Calculated properties

crystal & symmetry & system & theory & result \\
\hline
C6 Cr1 Si4 Zr1 & Pmm2 & uniaxial [001] strain of -3% & DFT (r2SCAN) & longest Cr–X distance (X = first-shell neighbor) 1.954 Å; average strain perpendicular to the loading direction 0.972 % \\
C2 Cr3 & Cmcm & +2% isotropic strain within the (001) plane & DFT (r2SCAN) & longest Cr–X distance (X = first-shell neighbor) 2.169 Å; strain along the (001) plane normal -1.486 % \\